Calculated properties

Q: What does r2SCAN+rVV10 give for KAmNb6Cl18 (space group No. 146)?
A: The sizes of spin moments (with spin-orbit coupling, Am) is 5.78 μB and the net spin moment (with spin-orbit coupling) is 6.35 μB per formula unit.

Q: What does r2SCAN+U+rVV10 give for NaPb2MnBr8 (space group P2/m)?
A: The sizes of spin moments (with spin-orbit coupling, Mn) is 4.38 μB and the net spin moment (with spin-orbit coupling) is 4.09 μB per formula unit.

Q: What does r2SCAN+U give for LiPbNpBr6 (space group No. 163)?
A: The sizes of spin moments (with spin-orbit coupling, Np) is 3.64 μB and the net spin moment (with spin-orbit coupling) is 3.88 μB per formula unit.

Q: What does r2SCAN+rVV10 give for K2YPuS4 (space group No. 10)?
A: The sizes of spin moments (with spin-orbit coupling, Pu) is 4.54 μB and the net spin moment (with spin-orbit coupling) is 4.85 μB per formula unit.

Q: What does r2SCAN+U give for Ag4Ni3Sb2O10 (space group No. 12)?
A: The sizes of spin moments (with spin-orbit coupling, Ni) is 1.69 μB.

Q: What does r2SCAN meta-GGA give for La3AuGe2 (space group No. 62)?
A: The sizes of spin moments (with spin-orbit coupling, La) is 0.19 μB and the net spin moment (with spin-orbit coupling) is 1.74 μB per formula unit.

Q: What does r2SCAN+rVV10 give for Cs2OsCl5F (space group No. 107)?
A: The sizes of spin moments (with spin-orbit coupling, Os) is 0.88 μB.

Task: estimate the r2SCAN meta-GGA result for NpO(AsO4) (space group C2/c).
Answer: sizes of spin moments (with spin-orbit coupling, Np) 1.70 μB

Task: estimate the r2SCAN meta-GGA result for MnPd7As2Te2 (space group No. 139).
Answer: sizes of spin moments (with spin-orbit coupling, Mn) 4.23 μB and net spin moment (with spin-orbit coupling) 4.49 μB per formula unit

Task: estimate the r2SCAN+U result for Cs2PuBr4F2 (space group No. 2).
Answer: sizes of spin moments (with spin-orbit coupling, Pu) 3.32 μB and net spin moment (with spin-orbit coupling) 3.87 μB per formula unit

Q: What does r2SCAN+U give for Tl2AgNpCl8 (space group No. 10)?
A: The sizes of spin moments (with spin-orbit coupling, Ag) is 0.00 μB and the sizes of spin moments (with spin-orbit coupling, Np) is 2.73 μB.

Q: What does r2SCAN+U+rVV10 give for WMo2Cl12 (space group No. 162)?
A: The sizes of spin moments (with spin-orbit coupling, Mo) is 2.12 μB.